DFT results

Compound  Space group  Case  Functional  Remark  Result
InGaSe2  -  sheet, two layers, turned 180°, Se over Se  PBE+D3(BJ)  doubtful  electron affinity 4.64 eV
ordered TaWGe0.5Si3.5  Imm2  1/1 superlattice  SevenNet-l3i5 (machine-learned potential)  -  G_VRH 92.05 GPa; polycrystalline Young's modulus (Hill) 239.4 GPa; highest Gamma-point phonon wavenumber of the calculated cell 436.8 cm⁻¹; VRH Poisson's ratio 0.300; longitudinal wave velocity of the polycrystalline aggregate 5.805 km s⁻¹; polycrystalline transverse sound velocity 3.101 km s⁻¹
TiTaNbC3  P3m1  -  WC  -  electronic DOS in a window of about ±0.4 eV centered on the Fermi energy 0.316 states/eV per atom
MgInNb6  Pm-3  1/1 superlattice  PET-MAD-S 1.6 (machine-learned potential)  -  ΔEf 0.10 eV atom⁻¹
indium monoselenide  -  ultrathin sheet, 2L, θ = 180°, Se-over-hollow registry  HSE06  -  calculated VBM–CBM gap 1.74 eV
ordered Zn0.5Cd0.5S0.5Te0.25Se0.25  Fmm2  1/1 superlattice  HSE06@PBE  -  calculated VBM–CBM gap 1.64 eV
germanium monoselenide  -  ultrathin sheet, bilayer, 0° twist, Ge atop Se  LDA  -  calculated minimum direct band gap 1.855 eV
NiClBr  -  ultrathin sheet, bilayer, 0° twist, Cl atop Ni  LDA  doubtful  interlayer binding energy of the bilayer 0.175 J m-2